Calculations on Eu$_2$SiSe$_4$ in P2$_1$, #4 (anion: Se) with r2SCAN+rVV10 yield a reaction energy for hydrolysis to H$_2$Se of -0.98 eV per H₂O.